{"compound": "gas-phase reaction GaH2F → GaH + HF", "method": "r2SCAN-D4//PBE0-D3(BJ)", "remark": "not checked against measurements", "one-step enthalpy of the transition state relative to the reactants at 298 K [kJ mol⁻¹]": 216.6}
{"compound": "gas-phase negative ion formation via e⁻ + TaS2 → TaS + S⁻", "method": "CCSD(T)//ωB97X-D3(BJ)", "remark": "not checked against measurements; a ground state's spin is unsure", "E_th (thermochemical, 0 K) [eV]": 3.12}